Calculated properties

r2SCAN gives MgV2Rh3 [P4/mmm, No. 123] an energy of formation of -0.44 eV/atom.
SCAN gives SrAg5Cd [I-4m2, No. 119] (remark: doubtful: it includes the strain energy of another functional's geometry) an energy of formation of -0.18 eV/atom.
r2SCAN+SOC predicts that HfIn2Ga [I-4m2] has an energy of formation of -0.18 eV/atom.
HSE06 predicts that La2NiZnC [P4/mmm, No. 123] has an energy of formation of -0.22 eV/atom.
r2SCAN predicts that RhCu2Al3 [P-3m1, No. 164] has an energy of formation of -0.56 eV/atom.
RPA@r2SCAN gives CaCsSCl [R3m, No. 160] an energy of formation of -2.22 eV/atom.
LDA predicts that ZrTi2N3 [P4/mmm, No. 123] (remark: doubtful: it includes the strain energy of another functional's geometry) has an energy of formation of -2.09 eV/atom.
PBEsol gives Be2LiGaSe4 [I-42m, No. 121] an energy of formation of -0.81 eV/atom.
optB88-vdW gives Ge3Bi2SeTe5 [R3m, No. 160] (remark: doubtful: it includes the strain energy of another functional's geometry) an energy of formation of -0.13 eV/atom.
optB86b-vdW gives BaMg2PtSi [I4mm, No. 107] an energy of formation of -0.60 eV/atom.
SevenNet-0 (machine-learned potential) gives Pd5SnSi [P4/mmm, No. 123] an energy of formation of -0.60 eV/atom.
PBEsol gives K3In2Cl5 [I4/mmm, No. 139] an energy of formation of -1.51 eV/atom.